Simulation summary

At the PBE level, the (010) face of NbMnB$_2$ in Amm2, orthorhombic (t$_{film}$ = 6.4 Å) shows a magnetic moment of 0.38 μB/atom.